DFT results

orthorhombic CaCl2 (010)/CaFe2O4-type SrY2O4 (001); r2SCAN+rVV10 with HSE06 band edges; valence band lineup (film measured from the substrate): -0.808 eV; conduction band lineup (film measured from the substrate): 0.936 eV
interface of Al0.8125Ga0.1875As0.3125P0.6875 with ZnSe0.75S0.25 grown on GaAs0.6875P0.3125(110); HSE06 with spin–orbit coupling; valence band lineup (first layer measured from the second layer): 0.477 eV; calculated energy gap of the first layer: 2.05 eV; calculated energy gap of the second layer: 2.50 eV
rhombohedral Al2O3 (0001)/cubic PbS (111); r2SCAN+rVV10 with HSE06 band edges; valence band lineup (film measured from the substrate): -3.99 eV; conduction band lineup (film measured from the substrate): 3.76 eV
cubic NaCl (110)/tetragonal ZnF2 (100) interface; r2SCAN+rVV10; work of separation: 0.660 J/m^2; minimum distance across the interface d_min: 2.12 Å; interface dipole barrier: -1.53 eV
interface of In0.3125Ga0.6875As0.8125Sb0.1875 with Al0.5625Ga0.4375As0.375Sb0.625 grown on InP(001); HSE06 with spin–orbit coupling; conduction band lineup (second layer measured from the first layer): 0.941 eV; valence band lineup (first layer measured from the second layer): -0.0848 eV; calculated energy gap of the first layer: 0.513 eV; calculated energy gap of the second layer: 1.37 eV
Ho on BeTe(110); r2SCAN with HSE06 band edges (remark: this method failed a lab check: a barrier's change between two contacts on one III–V crystal; this method failed a lab check: a barrier's change between two nitrides or other such compounds on Si or Ge; 4f levels left out); φBn: 0.871 eV; φBp: 1.54 eV
rhombohedral Al2O3 (0001)/α-Mg3Sb2 (0001) interface, lattice match 2; r2SCAN+rVV10; work of separation: 2.57 J/m^2; minimum distance across the interface d_min: 2.19 Å; interface dipole barrier: -1.57 eV
rhombohedral CuGaO2 (01-12)/tetragonal AlInAs2 (001) [zincblende (100)] interface; r2SCAN+rVV10; work of separation: 0.743 J/m^2; minimum distance across the interface d_min: 2.20 Å; interface dipole barrier: 0.130 eV
fcc Au (111)/hexagonal Si3N4 (10-10) interface; r2SCAN+rVV10 (remark: this method failed a lab check: work of separation); work of separation: 1.66 J/m^2
calcium cadmium hafnium oxide CaCdHf2O6 (R-3); r²SCAN; modulus of rigidity (G): 57 GPa; Young modulus: 151 GPa
Fd-3m ZnAl2O4(110) on Fd-3m CoAl2O4(110); r2SCAN+rVV10; work of separation: 4.88 J/m^2; minimum distance across the interface d_min: 1.91 Å; interface dipole barrier: 0.0451 eV
hexagonal TaS2 (0001)/tetragonal InBi (001) interface; r2SCAN+rVV10; work of separation: 0.423 J/m^2; minimum distance across the interface d_min: 2.99 Å; CPD: 1.69 eV
monolayer TiS3 on Nb2CS2; r2SCAN+rVV10 with HSE06 band edges (remark: this method failed a lab check: a barrier's change between two contacts, against spectra); φBn: 0.867 eV; φBp: 0.248 eV
Cd in contact with Si (111); r2SCAN with HSE06 band edges; φBn: 0.826 eV; φBp: 0.293 eV [observed: Cd on Si: Schottky barrier for electrons = 0.78 eV (n-type Si, electrochemically deposited polycrystalline metal, I-V)]
hexagonal LaCu2 (0001)/hexagonal AlN (11-20) interface, lattice match 2; r2SCAN+rVV10 (remark: this method failed a lab check: work of separation); work of separation: 1.77 J/m^2
orthorhombic SrSnO3 (001)/cubic GaAs (110) interface; r2SCAN+rVV10; work of separation: 1.37 J/m^2; minimum distance across the interface d_min: 1.95 Å; interface dipole barrier: -1.19 eV